Compound	Space group	Method	Remark	Formation energy [eV per atom]
HfTiWPd	P4mm	RPA@r²SCAN	-	-0.31
ordered ScSb0.2As0.8	Immm	DFT (PBEsol)	-	-1.31
C2GaGeTa4	P-6m2	SOGGA	-	-0.58
Ag2CaS3SeSi	P1	r2SCAN meta-GGA	-	-0.93
AgCuO2	C2/m	DFT (PBEsol)	-	-0.37
Si4Ta3	I4/mmm	DFT (PBEsol)	-	-0.44
ordered InP0.25As0.75	C2/m	PET-OMat-S (machine-learned potential)	-	-0.02
AuCa4	Pm-3m	r²SCAN-L	-	-0.30
ordered GaP0.25Sb0.75	R3m	HSE06 hybrid DFT	-	-0.25
Li2Se3Si	Cc	DFT (PBEsol)	-	-0.86
HfTaSe2Te2	P2/m	rev-vdW-DF2	-	-0.81
Ge2InO7Y	C2	MACE-MPA-0 (machine-learned potential)	-	-2.28
Al8P7As	F-43m	DFT (PBEsol)	-	-0.56
ordered InP0.5Sb0.5	P3m1	DFT (PBEsol)	-	-0.08
ordered Sn0.1Ge0.9	I-4m2	r²SCAN+rVV10	-	0.03
GaLu3Zn2	P4/mmm	r2SCAN meta-GGA	-	-0.47
F4LaTl	P4/mmm	AM05	-	-3.29
O12Sc6Te	R-3	DFT (PBEsol)	-	-3.15
AgAuNb	Cmme	SevenNet-0 (machine-learned potential)	doubtful: it relaxed to a cell whose proportions differ from the given one's by over 8%	-0.09
Al2BaCu2Mg	P-3m1	HSE06 hybrid DFT	-	-0.20
Ba2SnTe3	P-3m1	rev-vdW-DF2	-	-1.29
Ge2SnTa	Pmc21	r2SCAN meta-GGA	-	0.33
CdH6Sr2	Fm-3m	PET-OMAD-S (machine-learned potential)	-	-0.30
K6O2S	P-31m	r2SCAN meta-GGA	-	-1.14